Calculated properties

Crystal	Case	Method	Nb IAO atomic charge [e]	net IAO charge of the acetate ligand [e]	Average IAO charge per water ligand [e]	IAO charge on the oxo ligand [e]	Average OH ligand charge (IAO) [e]	Most positive H atomic charge (IAO) [e]
[NbO(C2H3O2)(OH)2(H2O)2] dissolved in water	distorted octahedral, singlet, ligand bound by 1 carboxyl O; ligand, in any protonation state: acetate	ωB97M-V/SMD//B3LYP-D4 with no outer waters	1.81	-0.53	0.11	-0.68	-0.41	0.433